Fe7Co [Fm-3m] was studied in HSE06 (remark: doubtful: it includes the strain energy of another functional's geometry), where its ΔH_mix from the Fm-3m end members Fe and Co equals -1294 meV per atom.